Simulation summary

According to rev-vdW-DF2, NH$_{3}$(ad) on a Rh(111) slab preloaded with 1.3 acac ligands per nm² (1.57 nm² cell, acac: acetylacetonate) has a shortest bond from adsorbate N to surface Rh of 2.13 Å and a longest N-H bond length within the adsorbate of 1.03 Å.